Simulation summary

compound & symmetry & method & remark & energy relative to the composition-weighted average of VF$_3$ and ScF$_3$ in their Pm$\bar{3}$m forms [meV per atom] \\
\hline
VScF$_6$ & Fm$\bar{3}$m, #225 & RPA@r²SCAN & doubtful: the cell and its end members may not have kept one structure & -41.53 \\